According to r²SCAN-D4//ωB97X-D3(BJ), the gas-phase dissociation MoO2(NMe2)2 → MoO2(NMe2) + NMe2 (remark: not checked against measurements) has a BDE(0 K) of 3.27 eV. According to r²SCAN+rVV10, the 8-cation-layer α-Al2O3(01-12) slab (corundum, R-3c) in vacuum (hkl in the 4.8 × 4.8 × 13.0 Å cell setting, 3 H2O/24 Å² adsorbed on each face) (remark: not checked against measurements) has a mean cation–OH bond distance for 3-fold coordinated OH at the surface of 1.95 Å, an average Bader charge on surface OH groups coordinated to 3 metal atoms of -0.87 e, a mean Bader charge on H2O at the surface with no bonds to cations of 0.00 e, a mean cation–H2O bond distance for 1-fold coordinated H2O at the surface of 1.91 Å and an average q_Bader of surface H2O bound to 1 cation of -0.07 e. At the r²SCAN on r²SCAN+rVV10 geometries level, a Cl atom (in Cl2Si; bonded to Si; one of 2 alike) of reacted SiCl2 (turned into Cl2H2NSi (with NH2 from the slab, on Si)) on β-Si3N4(0001) termination carrying 6.0 NH2 + 6.0 NH per nm² (areal coverage of 0.67 per square nanometer) (remark: other products may be lower) shows a ground-state partial charge on Cl from Bader analysis of -0.77 e, a Q_Bader of Cl (final state, incl. core-hole charge) of -0.03 e and a screening electrons gained by the adsorbate with the core hole (Bader count, which overstates charge transfer) of 0.34. According to r²SCAN ΔSCF on r²SCAN+rVV10 geometries, a surface O atom (bonded to Si, and to Mo of the adsorbate; 0.3 Å below the adsorbate-free surface's top heavy atom) beside the adsorbed product of the step O-MoCl2(OH)2* + H2O → O-MoCl(OH)3* + HCl (earlier: MoCl5 binds at O-H and loses Cl as HCl, then H2O replaces the grafted group's Cl with OH, releasing HCl (twice)) on (101) surface of α-cristobalite SiO2 with a single-silanol density of 4.9 nm⁻² (areal coverage of 0.61 per square nanometer) (remark: its lab check passed, but had no case like this; the product may have lower forms) has an O 1s binding energy (referenced to the vacuum level of the adsorbate-free surface, calibrated to one measured line) of 536.59 eV, an O 1s relative binding energy (substrate line set to zero) of -1.38 eV, an O 1s initial-state shift vs. the substrate line of -0.54 eV and an O 1s XPS shift due to final-state effects, measured from the substrate's own peak of -0.84 eV.